Calculated properties

We ran DFT (r2SCAN) on a Ga$_{Ni}^{0}$ center (site 3 of 5) in CrNi$_{14}$Ga (P4/mmm) (32-atom cell) and found that its D(E) averaged from about 0.4 eV below to about 0.4 eV above E$_{F}$ is 1.049 states/eV per atom, its electron spin polarization in an energy window around E$_{F}$ is -38.53 %, its total magnetic moment per cell is 19.63 μ_B and its largest local spin magnetic moment μ$_{spin}$ is 2.681 μ_B. When a freestanding sheet of ordered InSe$_{0.5}$S$_{0.5}$ (Pmn2$_{1}$) (3 layers) is calculated with r²SCAN+D3(BJ)-ATM+SOC, the CBM depth below vacuum is 4.5 eV. When the MgSc$_{2}$Au$_{4}$In(11$\bar{2}$0) surface (R$\bar{3}$m) (7.0 Å film) is calculated with r²SCAN+SOC, the work function is 4.1 eV. We ran r²SCAN+D4 on LaGa$_{3}$ (C2/m) and found that its formation energy is -0.7 eV/atom. When Mg4Si4SeO11 (P1) (middle pair) is calculated with DD-RSH-CAM (remark: doubtful: the cells may differ in a second way, such as a distortion that only some of them made, so their differences needn't come from the stated change), the computed largest gap near E$_{F}$ is 5.268 eV. We ran DFT (PBEsol) on the RhCo$_{3}$Ni$_{2}$Al$_{6}$(0 0 1) surface (C2/m) (6.1 Å film) and found that its work function is 4.9 eV. We ran TM on a N$_{C}$ center (site 3 of 7) in Hf$_{4}$Nb$_{2}$TiC$_{7}$ (Imm2) (1 in 14) (remark: doubtful: it includes the strain energy of another functional's geometry) and found that its energy of substitution is -2.0 eV. We ran PET-MAD-S 1.6+D3(BJ) (machine-learned potential) on the CdZn$_{2}$SSe$_{2}$(1 0 0) surface (I$\bar{4}$m2) (8.0 Å film) and found that its specific surface energy is 0.5 J/m^2. When a V$_{La}^{0}$ center (next to 3 Ir and 3 Te) in La$_{8}$Ir$_{3}$Te$_{4}$Se (R$\bar{3}$m) (32-atom cell, from the pure elements) is calculated with DFT (PBEsol), the defect formation enthalpy ΔH$_{f}$ is 4.2 eV. When the (110) surface of GaVO4 (Cmcm) (13.8 Å film) is calculated with DFT (PBEsol), the ionization potential (IP) is 4.2 eV. We ran DFT (r2SCAN) on the (0 0 1) face of Cr (chromium) (Pm$\bar{3}$n) (8.4 Å film) and found that its specific surface energy is 3.8 J/m^2. As measured, Cr (Im-3m) has a mean surface energy of 2.3 J/m² (at the melting point). When a freestanding sheet of TaMoSe$_{4}$ (Pm) (1 layer) is calculated with rVV10, the D(E) averaged from about 0.2 eV below to about 0.2 eV above E$_{F}$ is 0.626 states/eV per atom. When a Bi$_{Zn}$ center (site 1 of 2) in ordered Cd$_{0.25}$Hg$_{0.375}$Zn$_{0.375}$S (P$\bar{4}$) (1 in 6) is calculated with DFT (r2SCAN), the energy of substitution is 2.9 eV. We ran DFT (r2SCAN) on PdTl$_{2}$F$_{5}$ (P4/mmm) and found that its lattice constant a is 5.977 Å and its lattice constant c is 4.231 Å. We ran hybrid DFT (HSE06) on the (100) surface of RhAgTe4 (P2/m) (15.4 Å film) (remark: doubtful: it includes the strain energy of another functional's geometry) and found that its specific surface energy is 0.3 J/m^2. We ran DFT (PBEsol) on a N$_{O}$ center in scheelite-type calcium molybdate (I4$_{1}$/a) (12.5% N) (remark: doubtful: two programs disagree under PBEsol) and found that its largest local spin magnetic moment μ$_{spin}$ is 0.463 μ_B.